Computed values

monoclinic hafnium oxide (P2_1/c, No. 14), zirconium–zirconium complex (Zr_Hf–Zr_Hf), charge -1, spin 1/2, about C1 symmetry, nucleus: Zr with 7 O at 2.09 to 2.30 Å, part of the defect and with the most spin / r²SCAN on HSE06 geometries (remark: hardly checked against measurements for such a metal; much of the isotropic part may be the PAW potential's error; the isotropic part is numerically unsure by about 3 MHz; the orbital term is left out, and may be large; the isotropic part lacks core polarization; in a test radical the isotropic part was over 25% off the all-electron value) / ⁹¹Zr isotropic hyperfine coupling constant: 49.8 MHz
aqueous conversion of [Mn(SO4)(OH)(H2O)4]⁻ (distorted octahedral, sextet, ligand bound by 1 sulfuryl O) to [Mn(SO4)(OH)(H2O)3]⁻ (trigonal bipyramidal, sextet, ligand bound by 1 sulfuryl O), balanced by liquid water; ligand, in any protonation state: sulfate / r²SCAN-D4/SMD//B3LYP-D4 with no outer waters (remark: not checked against measurements) / standard Gibbs energy difference (products − reactants) at 25 °C: -5.3 kJ mol⁻¹
4H-silicon carbide (P6_3mc, No. 186), sulfur–vacancy complex (S_C–V_C), on the hexagonal site of C and the quasi-cubic site of C, net spin 1 μB at charge +3 and 0 μB at charge +2 / DD-r²SCAN (remark: the pair isn't bound at some charges) / generalised configuration coordinate offset ΔQ between the +3 and +2 charge states: 1.49 amu^½ Å / maximum atomic displacement between charge states +3 and +2: 0.14 Å
In-Ga-Zn oxide (amorphous, 1:4:1 metal atomic ratio), Ga atom (bonded to 5 O; 3.53 Å from the defect) at an O vacancy (charge 0; the missing O was bonded to 1 In, 1 Ga and 1 Zn; nearest metals Ga at 1.5 Å, In at 1.8 Å, Zn at 2.5 Å, Ga at 3.3 Å and Ga at 3.5 Å) / LAK on r²SCAN geometries (remark: such values missed their lab check; a learned potential made the glass) / ⁷¹Ga C_Q: -15.3 MHz
bare MgO(100), C atom (bonded to H, O and 2 C) of intact adsorbed iPrOH, coverage 0.71 per nm² / PBEsol ΔSCF on r²SCAN+rVV10 geometries (remark: not checked against measurements) / core-level C 1s binding-energy shift relative to C bonded to H, O and 2 C in gaseous iPrOH: -1.01 eV
bare β-Ga2O3(010), ordered monolayer of the sulfonic acid C4H10O3S (R-SO3H → RSO3* + H*, R = butyl, H* on a surface anion) / BEEF-vdW on rev-vdW-DF2 geometries (remark: not checked against measurements; the uncoated surface has a lower, rebuilt form; a small difference, which magnifies errors) / differential reaction energy per molecule from 1.46 to 2.91 molecules/nm² (negative = favorable): -2.3 eV / differential reaction energy per molecule from 2.91 to 4.37 molecules/nm² (negative = favorable): -1.8 eV
reaction Ni(dmap)* → Ni(CH3N(CH3)CH2C(CH3)O)* + H* on Al-terminated Ni2Al3(10-11), dmap: 1-dimethylamino-2-propoxide / r²SCAN+rVV10//rev-vdW-DF2 (remark: this method puts whole depositions too far uphill) / ΔE of reaction with adsorbates at infinite separation: 0.46 eV
clean (100) surface of TiN, one impact of a neutral 50 eV Ar atom, incident along the normal, aimed at a point 0.1 Å from the middle of the widest gap between the top atoms, on a line that passes 1.40 Å from N at the top and 1.58 Å from N at the top, slab at 0 K, depths below the host's highest atom, negative above it / r²SCAN molecular dynamics (remark: one trajectory, not a mean) / projectile depth at 0.8 fs: -3.82 Å / projectile depth at 5 fs: -3.17 Å / projectile depth at 9.2 fs: -2.52 Å / projectile depth at 13.4 fs: -1.87 Å / projectile depth at 17.8 fs: -1.23 Å / projectile depth at 22.8 fs: -0.59 Å
diamond cubic silicon (Fd-3m, No. 227), substitutional strontium dopant (Sr_Si), charge +1, 1 unpaired electron, Sr relaxed off the site, no free-carrier scattering, 1e20 defects/cm³ / PBEsol (partly with r²SCAN force constants) + T-matrix and Boltzmann transport (remark: the same calculation in r2SCAN missed its lab check on dopants that give free carriers; leaves out scattering by the defect's spin or reorientation; rough, as its spin state depends on the k-points; rough, as an atom is too loosely held to be harmonic; rough, as it relaxed to another structure than r2SCAN's; that move may be an artifact of one k-point; sensitive to a small gap between the defect's levels) / average phonon-defect scattering rate at 1 THz: 260 ns⁻¹ / average phonon-defect scattering rate at 1.5 THz: 9.9 ns⁻¹ / average phonon-defect scattering rate at 2 THz: 170 ns⁻¹ / average phonon-defect scattering rate at 3 THz: 240 ns⁻¹ / average phonon-defect scattering rate at 4 THz: 220 ns⁻¹ / average phonon-defect scattering rate at 6 THz: 200 ns⁻¹
Ge(110) slab with H atoms on the remaining surface sites, band of the Ge-H stretch of GeH bonded to three Ge (2 modes per cell) beside the reacting site before the step Si2H6(g) → Si2H5* + H* (at two bonded surface atoms (bare Ge and bare Ge)), 1.4 nm² cell / rev-vdW-DF2 / average length of the stretching bonds: 1.563 Å
alpha-cristobalite SiO2 (101) surface carrying 4.9 × 10¹⁴ single silanols/cm², gain peak (mostly the C-C stretch of CH bonded to two C and Hf; the lower in wavenumber of 2 such) in the infrared difference spectrum (after less before, reacting groups only, field normal to the surface, 20 cm-1 line width) of the step O-H* + HfCp2Cl2 → O-Hf(C5H5)2Cl* + HCl, 1.6 nm² cell / r²SCAN+rVV10 (remark: such values missed their lab check in r2SCAN+rVV10; the product may have lower forms) / harmonic vibrational frequency: 1155 cm^-1
single Cr atom on suspended pristine single-layer 1H-WSe2, 6% biaxial tension applied, at the transition state for passing through / r²SCAN+rVV10 (remark: the top is a crossing of two electronic states) / distance of the atom from the monolayer mid-plane: 1.45 Å / q_Bader(Cr): 0.74 e / μ_Cr (Hirshfeld): 3.30 μB / net spin moment: 2 μB / shortest Cr–Se interatomic distance: 2.32 Å / shortest Cr–W interatomic distance: 2.62 Å
zinc-blende GaP (F-43m), N on P's site next to a vacancy of Ga, charge -1, spin 1, about C3v symmetry, nucleus: P with 4 Ga at 2.36 to 2.39 Å, 3.93 Å from the atom with the most spin, mean of 6 alike / HSE06 / integrated spin magnetization in the atom's Voronoi volume: 0.038 electrons / s-projected spin magnetization within the atom's PAW sphere: 0.002 electrons / site-projected net spin of p character (PAW sphere): 0.023 electrons
amorphous Ta2O5 surface with an OH density of 4.7 nm⁻², reaction O-Zr(NMe2)3* + H2O → O-Zr(NMe2)2(OH)* + HNMe2 (co-reactant's ligand exchange; following O-H* + Zr(NMe2)4 → O-Zr(NMe2)3* + HNMe2; the grafted Zr is bonded to two O and one OH of the surface), 1.27 nm² cell / transition-state theory on ωB97M-V//r²SCAN+rVV10 (remark: r2SCAN+rVV10 missed its lab check on barriers; a higher saddle may lie on the way; one patch of a glass that a learned potential made; the reference surface relaxed to a lower form; the starting fragment isn't quite the equation's) / log10 of the number of barrier crossings per second per free site from the gas at 1 Torr, 100 °C: -0.3 / log10 of the number of barrier crossings per second per free site from the gas at 1 Torr, 200 °C: 0.2 / log10 of the number of barrier crossings per second per free site from the gas at 1 Torr, 300 °C: 0.6 / log10 of the number of barrier crossings per second per free site from the gas at 1 Torr, 400 °C: 0.9 / log10(k/s⁻¹) from the adsorbed state at 100 °C: 0.9 / log10(k/s⁻¹) from the adsorbed state at 200 °C: 3.3
single oxygen adatom supported on monolayer PtS2 in the 1T phase / r²SCAN+rVV10 / shortest distance to an S atom at the transition state of the lowest-barrier hop: 1.75 Å / perpendicular height at the transition state for the most favourable hop, referenced to the clean surface's highest atom: 1.13 Å / Bader charge at the saddle point for the most favorable hop: -0.88 e / unsigned Hirshfeld spin moment of the adatom in the transition state for the easiest hop: 0.00 μB
gas-phase protonolysis Hf(N(CH3)2)4 + HI → Hf(N(CH3)2)3I + HN(CH3)2 / ωB97X-D3(BJ) / r(Hf–N) of the reacting bond in the first reactant: 2.05 Å / Mayer bond order of the reacting Hf-N bond in the first reactant: 1.04 / atomic charge of Hf in the first reactant from Hirshfeld population analysis: 0.70 e / r(H-I) for the reacting bond of reactant 2: 1.61 Å / Mayer's bond order for the reacting hydrogen-iodine bond in the second-listed reactant: 0.99
clean Mo(100) + 15.2 F/nm², recoil ejection of MoF3 from the surface, kick along the outward normal to the group MoF3 as a whole with ligands that it shared with its neighbours, which has 9 Mo-Mo and 3 F-Mo bonds to the surface and whose Mo lies 1.35 Å below the highest atom, 0.79 nm² cell at 0 K / RPBE on r²SCAN geometries (remark: the same calculation in r2SCAN missed its lab check on differences between elements' cohesive energies) / E_removal (neutral MoF3 to infinite separation, unrelaxed): 6.62 eV
hydroxylated α-Al2O3(0001), with 15.3 bridging OH per nm², band of the antisymmetric deformation of CH3 bonded to C (mixed with the scissor of CH2 bonded to two C; 2 modes per cell) at the reacting site after the step O-H* + Si(nPr)Cl3 → O-Si(nPr)Cl2* + HCl, 1.4 nm² cell / rev-vdW-DF2 (remark: not checked against measurements; the product may have lower forms) / per-cell infrared absorption intensity for light polarized normal to the surface: 7.8 km/mol
Mo2N (I41/amd), Sb on N's site / r2SCAN / Sb Bader charge: -0.55 e / atomic magnetic moment of antimony: 0 μB / Ω_rel: 24.2 Å³ / d_min(Sb-Mo): 2.43 Å / d_min(Sb-N): 2.89 Å
clean (111) surface of rhodium, band of the antisymmetric C-H stretch of CH3 bonded to Al (2 modes per cell) at the reacting site before the step Cl* + AlMe2* → AlMe2Cl (earlier: AlMe2Cl monomer dissociates at its bond to Cl), 1.0 nm² cell / r²SCAN+rVV10 (remark: not checked against measurements) / per-cell infrared absorption intensity for light polarized normal to the surface: 0.2 km/mol
amorphous ternary oxide containing gallium and zinc in a mole ratio of 1 to 1, Zn atom (bonded to 4 O; 3.97 Å from the defect) at an O vacancy holding two H (charge +2; as one H on metal and a hydroxyl; the missing O was bonded to 2 Ga and 1 Zn; nearest metals Zn at 1.7 Å, Ga at 1.8 Å, Ga at 3.0 Å, Ga at 3.1 Å and Ga at 3.6 Å) / r2SCAN (remark: such values missed their lab check; a learned potential made the glass; includes a lasting rearrangement of the glass) / ⁶⁷Zn quadrupole coupling constant (C_Q): 15.3 MHz / asymmetry η_Q of the quadrupole coupling tensor: 0.87
clean (0001) surface of cobalt, intact adsorbed W(CO)6, coverage 1.19 per nm² / r²SCAN on r²SCAN+rVV10 geometries (remark: at best metastable, as a reacted form is lower) / work function after adsorption: 5.40 eV
organosilicate glass (SiCOH) with one methyl group to each Si (modelled as Si22C22O33H66), reaction Si-CH3 + H2S → Si-SH + CH4 of one molecule with one Si-CH3 bond, at one 1.85 Å bond picked for a low product, with the attacked Si bonded to 2 O and 2 C, and the leaving C to 3 H and 1 Si at angles of 111°, 111° and 112° to the bond / transition-state theory on r²SCAN+rVV10 (remark: not checked against measurements; the glass is a bond-switching model; no tunnelling or back reaction) / common logarithm of the preexponential factor A in s⁻¹ (T = 900 °C, zero-point contribution included): 13.0
gaseous SrBr, name: strontium monobromide / binary-encounter-Bethe (BEB) theory on G0W0 levels//ωB97X-D3(BJ) (remark: not checked against measurements) / Maxwell-averaged electron ionisation rate coefficient ⟨σv⟩ at T_e = 2 eV: 3.2e-15 m³/s / Maxwell-averaged electron ionisation rate coefficient ⟨σv⟩ at T_e = 3 eV: 1.3e-14 m³/s / Maxwell-averaged electron ionisation rate coefficient ⟨σv⟩ at T_e = 5 eV: 4.3e-14 m³/s / Maxwell-averaged electron ionisation rate coefficient ⟨σv⟩ at T_e = 10 eV: 1.3e-13 m³/s
bare Pt(111), band of the Pt-O stretch of O bonded to Mo and Pt (mixed with the skeletal bend at Mo bonded to Cl, two O and three Pt; one mode per cell) at the reacting site after the step MoO2Cl2 → MoO2Cl* + Cl*, 1.1 nm² cell / rev-vdW-DF2 (remark: not checked against measurements; the product may have lower forms) / per-cell infrared absorption intensity for light polarized normal to the surface: 6.7 km/mol
cubic titanium carbide (Fm-3m, No. 225), nitrogen interstitial (N_i), N takes a site of C and pushes that atom out, under 1 bar each of NH3 and H2, if no compound forms / r²SCAN+rVV10 on rescaled r²SCAN geometries (remark: not checked against measurements; the lowest interstitial has a host atom off its site, which may take a high barrier to reach; in the undisturbed crystal it would dissolve less, bind to vacancies much more strongly and perhaps move faster) / log₁₀ c_eq (dissolved N atoms per host atom, T = 100 °C): -20.6 / log₁₀ c_eq (dissolved N atoms per host atom, T = 400 °C): -10.4 / log₁₀ c_eq (dissolved N atoms per host atom, T = 800 °C): -5.4
hexagonal niobium disilicide (P6_222, No. 180), hydrogen interstitial (H_i), under 1 bar of H2, if no compound forms / r²SCAN+rVV10 on rescaled r²SCAN geometries (remark: not checked against measurements) / log₁₀ c_eq (dissolved H atoms per host atom, T = 100 °C): -13.9 / log₁₀ c_eq (dissolved H atoms per host atom, T = 400 °C): -9.3 / log₁₀ c_eq (dissolved H atoms per host atom, T = 800 °C): -7.2
gas-phase dissociative electron attachment e⁻ + AuMe(PMe3) → AuMe⁻ + PMe3 / CCSD(T)//ωB97X-D3(BJ) (remark: not checked against measurements) / 0 K thermochemical limit for the reaction: 1.38 eV
SiH3Cl* → SiH2Cl* + H* on F-precovered, Si-terminated TaSi2(10-12) (15.7 F/nm²), 1.53 nm² cell / rev-vdW-DF2 (remark: this method missed its lab check on clean surfaces' barriers; the surface itself rearranges; the layer rearranges into a lower form than its reference; an adsorbed state may be short-lived; it may split as it lands; the layer has a lower arrangement that the search missed; counts from the reactant's rearranged layer; the top may be too high, as its layer is in a higher form than the reactant's; the search may have missed a lower arrangement of the layer; may include a further rebuilding of the surface; the saddle is mainly another motion than the bond's breaking) / activation barrier relative to the adsorbed reactant: 1.18 eV
perovskite CaTiO3 with 2 Gd substituting for Ca and 1 Ca vacancy per 8 formula units, lowest arrangement found, stress-free, space group Pm, pseudocubic axes a ≤ b ≤ c / PBEsol (remark: not checked against measurements; the perovskite cell's tilts and polarity may come from its cation order; includes local shifts around the defects) / mean Ti polar displacement ⟨u_a⟩: 0.000 Å / mean Ti polar displacement along the b axis: 0.039 Å / mean polar off-centring of titanium along the c axis: 0.095 Å
cubic ordered Mg0.25Zn0.75Se (P-43m, No. 215), iron-for-magnesium substitution (Fe_Mg), an ordered alloy / r²SCAN with HSE06 band edges (remark: this method missed its lab check) / maximum stable charge state, q_max: 1 e
ZnEt2 adsorbed on bare GaSb(110), coverage 0.63 per nm², intact / r²SCAN+rVV10 (remark: at best metastable, as a reacted form is lower in r2SCAN+rVV10) / deformation energy of the substrate: 0.34 eV / energy cost of distorting the adsorbate from its free geometry to its adsorbed geometry: 1.29 eV / interaction energy of the deformed adsorbate and surface: -2.62 eV / nonlocal dispersion contribution to the adsorption energy: -0.45 eV